Computed values

Q: What does rigid-ion Morse (force field) give for CaSr4O5 in C2/m?
A: The shear modulus (Hill average) is 45.09 GPa, the Young's modulus (Hill average) is 114.4 GPa, the Poisson's ratio (Hill average) is 0.268, the longitudinal speed of sound in a polycrystal is 5.447 km/s, the transverse speed of sound in a polycrystal is 3.065 km/s and the elastic Debye temperature is 400.6 K.

Task: estimate the DFT (PBEsol) result for In₄GeP₂Te in I4̄2m.
Answer: shear modulus (Hill average) 24.20 GPa, Young's modulus (Hill average) 62.93 GPa, elastic constant C11 73.77 GPa, elastic constant C12 42.66 GPa, elastic constant C13 41.18 GPa and elastic constant C33 75.55 GPa

Q: What does MACE-MPA-0 (machine-learned potential) give for Al₈P₄As₃Sb in P3m1?
A: The shear modulus (Hill average) is 35.12 GPa, the Young's modulus (Hill average) is 92.32 GPa, the elastic constant C11 is 128.7 GPa, the elastic constant C12 is 62.76 GPa, the elastic constant C13 is 52.17 GPa and the elastic constant C33 is 155.2 GPa.

Q: What does PET-OMat-S (machine-learned potential) give for In₅AgCu₃ in I4̄m2?
A: The shear modulus (Hill average) is 18.92 GPa, the Young's modulus (Hill average) is 51.20 GPa, the elastic constant C11 is 84.43 GPa, the elastic constant C12 is 42.98 GPa, the elastic constant C13 is 45.09 GPa and the elastic constant C33 is 87.99 GPa.

Task: estimate the DFT (PBEsol) result for SrSbAsO₆ in P3̄1m.
Answer: shear modulus (Hill average) 52.35 GPa, Young's modulus (Hill average) 135.0 GPa, highest zone-centre vibration of the computed cell 715.9 cm⁻¹, median energy of the optical transitions 9.261 eV, energy relative to the P312 order 25.23 meV/atom and Poisson's ratio (Hill average) 0.290

Task: estimate the MACE-MPA-0 (machine-learned potential) result for NiCo₃Ta₂Si₆ in R3m.
Answer: shear modulus (Hill average) 59.85 GPa, Young's modulus (Hill average) 161.7 GPa, elastic constant C11 249.8 GPa, elastic constant C12 135.6 GPa, elastic constant C13 143.4 GPa and elastic constant C33 292.3 GPa

Task: estimate the MACE-MPA-0 (machine-learned potential) result for MoTiAs in P6̄2m.
Answer: shear modulus (Hill average) 79.14 GPa, Young's modulus (Hill average) 209.5 GPa, elastic constant C11 311.6 GPa, elastic constant C12 175.0 GPa, elastic constant C13 134.2 GPa and elastic constant C33 280.6 GPa

Q: What does DFT (PBEsol) give for KSbF₆ in Fm3̄m?
A: The shear modulus (Hill average) is 5.48 GPa, the Young's modulus (Hill average) is 14.75 GPa, the elastic constant C11 is 42.15 GPa, the elastic constant C12 is 2.96 GPa and the elastic constant C44 is 1.42 GPa.

Q: What does SevenNet-l3i5 (machine-learned potential) give for MgB₂Te₄ in I4/m?
A: The shear modulus (Hill average) is 12.99 GPa, the Young's modulus (Hill average) is 33.40 GPa, the elastic constant C11 is 35.75 GPa, the elastic constant C12 is 13.68 GPa, the elastic constant C13 is 15.30 GPa and the elastic constant C33 is 93.09 GPa.

Q: What does PET-MAD-S 1.6 (machine-learned potential) give for K₂RbCs₃P₂ in P3m1?
A: The shear modulus (Hill average) is 6.69 GPa, the Young's modulus (Hill average) is 17.29 GPa, the elastic constant C11 is 24.42 GPa, the elastic constant C12 is 12.21 GPa, the elastic constant C13 is 7.78 GPa and the elastic constant C33 is 21.92 GPa.

Q: What does PET-OMat-S (machine-learned potential) give for Pd₃Au₂Y₃ in P6̄2m?
A: The shear modulus (Hill average) is 25.51 GPa, the Young's modulus (Hill average) is 70.14 GPa, the elastic constant C11 is 127.3 GPa, the elastic constant C12 is 92.02 GPa, the elastic constant C13 is 73.50 GPa and the elastic constant C33 is 114.5 GPa.

Task: estimate the rVV10 result for CO2 in P42/mnm (at 4 GPa).
Answer: shear modulus (Hill average) 10.58 GPa, Young's modulus (Hill average) 28.76 GPa, elastic constant C11 37.82 GPa, elastic constant C12 33.51 GPa and elastic constant C13 29.04 GPa
As measured, CO2 (solid, Pa-3) at ambient pressure has a Young's modulus of 13.12 GPa (80 K).

Task: estimate the MACE-MPA-0 (machine-learned potential) result for Co₂LaSiN in Cmcm.
Answer: shear modulus (Hill average) 63.70 GPa, Young's modulus (Hill average) 164.4 GPa, Poisson's ratio (Hill average) 0.290, longitudinal speed of sound in a polycrystal 5.448 km/s, transverse speed of sound in a polycrystal 2.961 km/s and elastic Debye temperature 411.4 K

Task: estimate the EAM (force field) result for Co4Pd3Ni in Immm.
Answer: shear modulus (Hill average) 56.67 GPa, Young's modulus (Hill average) 153.5 GPa, Poisson's ratio (Hill average) 0.354, longitudinal speed of sound in a polycrystal 5.004 km/s, transverse speed of sound in a polycrystal 2.378 km/s and elastic Debye temperature 341.3 K

Task: estimate the DFT (PBEsol) result for HfGeO₄ in Cmmm.
Answer: shear modulus (Hill average) 115.8 GPa, Young's modulus (Hill average) 297.1 GPa, Poisson's ratio (Hill average) 0.283, longitudinal speed of sound in a polycrystal 6.922 km/s and transverse speed of sound in a polycrystal 3.809 km/s

Q: What does PET-OMAD-S+D3(BJ) (machine-learned potential) give for Ga₃AlS₄Cl₄ in Cm?
A: The shear modulus (Hill average) is 13.12 GPa, the Young's modulus (Hill average) is 33.44 GPa and the Poisson's ratio (Hill average) is 0.275.

Task: estimate the MACE-MPA-0 (machine-learned potential) result for WMn2AlB4 in Pmmm (on the lattice of CrMn2AlB4).
Answer: shear modulus (Hill average) 181.7 GPa, Young's modulus (Hill average) 460.7 GPa, Poisson's ratio (Hill average) 0.268, longitudinal speed of sound in a polycrystal 8.055 km/s, transverse speed of sound in a polycrystal 4.538 km/s and elastic Debye temperature 734.8 K

Task: estimate the DFT (PBEsol) result for PbCdNaSb in F4̄3m.
Answer: shear modulus (Hill average) 3.39 GPa, Young's modulus (Hill average) 9.87 GPa, elastic constant C11 36.43 GPa, elastic constant C12 35.52 GPa, elastic constant C44 9.23 GPa and Poisson's ratio (Hill average) 0.454

Q: What does PET-OMat-S (machine-learned potential) give for Fe3PtPd4 in Pmmm?
A: The shear modulus (Hill average) is 68.61 GPa, the Young's modulus (Hill average) is 177.4 GPa, the Poisson's ratio (Hill average) is 0.292, the longitudinal speed of sound in a polycrystal is 4.519 km/s, the transverse speed of sound in a polycrystal is 2.447 km/s and the elastic Debye temperature is 335.1 K.

Q: What does MACE-MPA-0 (machine-learned potential) give for Co₂TaB in P2₁/c?
A: The shear modulus (Hill average) is 115.6 GPa, the Young's modulus (Hill average) is 305.8 GPa, the Poisson's ratio (Hill average) is 0.323, the longitudinal speed of sound in a polycrystal is 6.093 km/s, the transverse speed of sound in a polycrystal is 3.119 km/s and the elastic Debye temperature is 470.4 K.

Q: What does MACE-MPA-0 (machine-learned potential) give for BeCd₆Te₇ in R3m?
A: The shear modulus (Hill average) is 12.03 GPa, the Young's modulus (Hill average) is 32.48 GPa, the elastic constant C11 is 53.18 GPa, the elastic constant C12 is 27.54 GPa, the elastic constant C13 is 23.93 GPa and the elastic constant C33 is 68.58 GPa.

Task: estimate the SevenNet-0 (machine-learned potential) result for LuLa₅As₆ in C2/m.
Answer: shear modulus (Hill average) 27.33 GPa, Young's modulus (Hill average) 71.73 GPa, Poisson's ratio (Hill average) 0.312, longitudinal speed of sound in a polycrystal 3.940 km/s, transverse speed of sound in a polycrystal 2.060 km/s and elastic Debye temperature 225.0 K

Q: What does SevenNet-l3i5 (machine-learned potential) give for Gd2AgPtAl8Ge4 in C2/m?
A: The shear modulus (Hill average) is 21.15 GPa, the Young's modulus (Hill average) is 58.69 GPa, the Poisson's ratio (Hill average) is 0.388, the longitudinal speed of sound in a polycrystal is 4.461 km/s, the transverse speed of sound in a polycrystal is 1.911 km/s and the elastic Debye temperature is 236.3 K.

Task: estimate the EAM (force field) result for Pt₃Co₃MoTi in P4̄m2.
Answer: shear modulus (Hill average) 59.50 GPa, Young's modulus (Hill average) 163.4 GPa, elastic constant C11 252.2 GPa, elastic constant C12 196.3 GPa, elastic constant C13 193.5 GPa and elastic constant C33 254.8 GPa